Formula, Symmetry, Case, Theory, Result, experimental value
WMoC, R3m, -, PW91, density of states within about 0.2 eV of the Fermi level 0.487 states/eV per atom; mean Fermi velocity 5.829 10⁵ m/s, -
rock-salt scandium monosulfide, -, -, PW91, "density of states within about 0.2 eV of the Fermi level 0.543 states/eV per atom; mean Fermi velocity 7.114 10⁵ m/s; Drude plasma energy (mean over directions) 6.503 eV; resistivity times mean free path, ρλ (mean over directions) 8.746 10⁻¹⁶ Ω m²", -
body-centered cubic potassium, -, pressurized to 2 GPa, r2SCAN, "density of states within about 0.2 eV of the Fermi level 0.634 states/eV per atom; mean Fermi velocity 8.927 10⁵ m/s; Drude plasma energy (mean over directions) 4.719 eV; resistivity times mean free path, ρλ (mean over directions) 18.70 10⁻¹⁶ Ω m²", "K (Im-3m) at ambient pressure: plasma energy = 3.94 eV (from optical plasma edge, core polarisation neglected)"
tantalum titanium carbide Ta₃TiC₄, #123, -, LDA+SOC, density of states within about 0.2 eV of the Fermi level 0.331 states/eV per atom, -
ScPd2Al, Fm-3m, on the lattice of ScAg2Al, PBEsol, density of states within about 0.2 eV of the Fermi level 0.515 states/eV per atom; mean Fermi velocity 6.131 10⁵ m/s, -
Ti3BPb, Pm-3m, on the lattice of Sc3BPb, PBEsol, density of states within about 0.2 eV of the Fermi level 1.048 states/eV per atom; largest spin moment on one atom 0.000 μB, -
tetragonal LaC2, I4/mmm, -1% biaxial strain in the (001) plane, rev-vdW-DF2, density of states within about 0.2 eV of the Fermi level 0.333 states/eV per atom; mean Fermi velocity 7.361 10⁵ m/s, -
TiTaNb2, P4mm, -, PBEsol, "density of states within about 0.2 eV of the Fermi level 1.613 states/eV per atom; mean Fermi velocity 3.842 10⁵ m/s; Drude plasma energy (mean over directions) 7.030 eV; Drude plasma energy (in the basal plane) 7.240 eV; Drude plasma energy (along c) 6.591 eV; resistivity times mean free path, ρλ (mean over directions) 4.795 10⁻¹⁶ Ω m²", -
L12 Pt3In, Pm-3m, -, PBEsol, "density of states within about 0.2 eV of the Fermi level 0.750 states/eV per atom; mean Fermi velocity 3.922 10⁵ m/s; Drude plasma energy (mean over directions) 4.954 eV; resistivity times mean free path, ρλ (mean over directions) 9.370 10⁻¹⁶ Ω m²", -
NbSiAs, P4/nmm, -, LDA, density of states within about 0.2 eV of the Fermi level 0.196 states/eV per atom, -
Li₂PdGa intermetallic, #216, -, r2SCAN, density of states within about 0.2 eV of the Fermi level 0.343 states/eV per atom; mean Fermi velocity 9.038 10⁵ m/s, -
full-Heusler LiIrGa₂, -, pressurized to 3 GPa, LDA, density of states within about 0.2 eV of the Fermi level 0.366 states/eV per atom; mean Fermi velocity 8.425 10⁵ m/s, -
TiNiSb, F-43m, -, LDA, density of states within about 0.2 eV of the Fermi level 1.173 states/eV per atom; mean Fermi velocity 2.410 10⁵ m/s, -
tantalum carbide TaC₂, #191, -, PBEsol, density of states within about 0.2 eV of the Fermi level 0.450 states/eV per atom; mean Fermi velocity 7.792 10⁵ m/s, -
CaPd, Pm-3m, on the lattice of CaCd, r2SCAN, density of states within about 0.2 eV of the Fermi level 0.388 states/eV per atom; mean Fermi velocity 7.141 10⁵ m/s; shear modulus (Hill average) 10.92 GPa; Young's modulus (Hill average) 26.53 GPa; elastic constant C11 38.72 GPa; elastic constant C12 3.91 GPa, -
face-centered cubic platinum, -, -, SCAN, density of states within about 0.2 eV of the Fermi level 1.611 states/eV per atom; mean Fermi velocity 4.693 10⁵ m/s, -